With r²SCAN, we obtain for the strontium cerium hafnium oxide Sr2CeHfO6 [P2_1/c] a calculated density of 6.62 g/cm3, a formation energy ΔE_cp relative to the most competing phases of 27 meV per atom and a cohesive energy (E_coh) of 6.62 eV/atom. Calculations on GaSiSbTe [P-6m2] with vdW-DF3-opt2 yield a calculated density of 4.89 g/cm3 and a formation energy ΔE_cp relative to the most competing phases of 87 meV per atom. Calculations on the strontium zinc antimonide Sr3Zn3Sb4 [I-43d] with r²SCAN yield a calculated density of 5.87 g/cm3, a formation energy ΔE_cp relative to the most competing phases of 66 meV per atom and a cohesive energy (E_coh) of 2.74 eV/atom. Measurements on TaIr3 (Pm-3m) find a density of 20.6 g/cm³ (approximate). With r²SCAN, we obtain for L12 TaIr3 [Pm-3m] a calculated density of 21.24 g/cm3, a formation energy ΔE_cp relative to the most competing phases of -160 meV per atom, a cohesive energy (E_coh) of 8.08 eV/atom and a D(E_F) of 0.28 per eV per atom.